IrCo2Cu2Al in Imm2, under 12 GPa; PBEsol+DMFT; largest screened d-shell local moment in the paramagnetic phase: 0.822 μB; largest instantaneous d-electron local moment: 1.556 μB; quasiparticle mass renormalisation: 2.202
B2 CoGa in Pm-3m, uniaxial [001] strain of +1.2%; PBEsol+DMFT; largest screened d-shell local moment in the paramagnetic phase: 0.214 μB; largest instantaneous d-electron local moment: 1.373 μB; quasiparticle mass renormalisation: 1.522
V2Ir3Zn in P4/mmm, under 3 GPa; PBEsol+DMFT; largest screened d-shell local moment in the paramagnetic phase: 0.333 μB; largest instantaneous d-electron local moment: 1.834 μB; quasiparticle mass renormalisation: 1.261
MoFe2Pt in I-4m2; PBEsol+DMFT; largest screened d-shell local moment in the paramagnetic phase: 1.361 μB; largest instantaneous d-electron local moment: 2.175 μB; quasiparticle mass renormalisation: 2.498
Mn2Ta2CSi2 in I4/mmm; PBEsol+DMFT; largest screened d-shell local moment in the paramagnetic phase: 0.678 μB; largest instantaneous d-electron local moment: 1.942 μB; quasiparticle mass renormalisation: 1.805
SrFeRhAs2 in F222, I-4m2 ordering; PBEsol+DMFT; largest screened d-shell local moment in the paramagnetic phase: 0.472 μB; largest instantaneous d-electron local moment: 1.868 μB; quasiparticle mass renormalisation: 1.361
Pd5CuP in P4/mmm; PBEsol+DMFT; largest screened d-shell local moment in the paramagnetic phase: 0.017 μB; largest instantaneous d-electron local moment: 0.704 μB; quasiparticle mass renormalisation: 1.022
NbV3CN3 in P3m1; PBEsol+DMFT; largest screened d-shell local moment in the paramagnetic phase: 0.805 μB; largest instantaneous d-electron local moment: 1.874 μB; quasiparticle mass renormalisation: 1.758
MoNiAg2Al6 in Amm2, -3% strain along [100], no Poisson relaxation; PBEsol+DMFT; largest screened d-shell local moment in the paramagnetic phase: 0.074 μB; largest instantaneous d-electron local moment: 1.633 μB; quasiparticle mass renormalisation: 1.066
Ti5Ta4Co in P4/mmm; PBEsol+DMFT; largest screened d-shell local moment in the paramagnetic phase: 0.257 μB; largest instantaneous d-electron local moment: 1.635 μB; quasiparticle mass renormalisation: 1.160
RuPdGe2Si2 in R-3m; PBEsol+DMFT; largest screened d-shell local moment in the paramagnetic phase: 0.067 μB; largest instantaneous d-electron local moment: 1.398 μB; quasiparticle mass renormalisation: 1.055
YCo in Cmcm, uniaxial [100] strain of -3%; PBEsol+DMFT; largest screened d-shell local moment in the paramagnetic phase: 0.248 μB; largest instantaneous d-electron local moment: 1.453 μB; quasiparticle mass renormalisation: 1.408